Computed values

HISS run on Ru₂Ni₂Cu₃ [R3m], (11-20)-oriented surface, 5.1 Å slab (remark: doubtful: the cells may be in different spin or electronic states, so their differences needn't come from the stated change) finished: density of states within about 0.2 eV of the Fermi level = 0.396 states/eV per atom
BEEF-vdW run on Mg₃Ag₂Ga₄Al₂ [P-3m1], V_Ga× defect (10-fold site), 44-atom cell, μi = μi(pure element) (remark: doubtful: it includes the strain energy of another functional's geometry) finished: formation energy = -0.2 eV
HSE06 hybrid DFT run on Mg4In3 [P63/m], (0001) surface, 10.6 Å film (remark: doubtful) finished: density of states within about 0.2 eV of the Fermi level = 0.259 states/eV per atom
r2SCAN meta-GGA run on Y2Sc6SbAs7 [Imm2] finished: volume = 22 Å³ per atom
DFT (PBEsol) run on Sc2BiTe [R-3m], (11-20) surface, 4.2 Å film finished: density of states within about 0.2 eV of the Fermi level = 0.861 states/eV per atom
AM05 run on SrRuNiSi2 [I-4m2], Cu substituting for Ni, 1 in 5 finished: density of states within about 0.4 eV of the Fermi level = 0.488 states/eV per atom
r2SCAN meta-GGA run on PbSnS₂ [P-3m1] finished: volume = 26 Å³ per atom
SCAN+rVV10 run on LiLuTe₂ [P-3m1], Hᵢ× defect, 36-atom cell, μi = μi(pure element) (remark: doubtful: it includes the strain energy of another functional's geometry) finished: formation energy = 1.4 eV
PBEsol+DMFT run on 1T-vanadium disulfide, F_S defect, 25% F doping finished: largest lasting moment of a d shell in the paramagnet = 2.148 μB, largest instantaneous moment of a d shell = 2.499 μB
DFT (PBEsol) run on La₃Cu₄Al₂In₂ [Fmm2] finished: theoretical band gap = 0.0 eV
DFT (PBEsol) run on YAg2In [Fm-3m], (110) surface, 9.7 Å film finished: surface energy = 1.2 J/m²
PET-MAD-S 1.6 (machine-learned potential) run on Y2ZrC3 [C2/m] finished: volume = 15 Å³ per atom
r2SCAN+SOC run on Rh2AgZn3 [P4/mmm] finished: density of states within about 0.4 eV of the Fermi level = 0.278 states/eV per atom
r2SCAN meta-GGA run on Ti₄Sb₄Te₃Se [C2] finished: volume = 23 Å³ per atom
r2SCAN meta-GGA run on SrFeGa₄ [Pmma], Al_Ga defect (4-fold site), 1/16 substitution finished: lattice constant a = 7.782 Å, lattice constant b = 3.958 Å, lattice constant c = 7.408 Å, change in volume per atom = -0.192 %
HSE06 hybrid DFT run on InAl₃P₂As₂ [Cm], (010)-oriented surface, 6.0 Å slab finished: ionization potential = 5.9 eV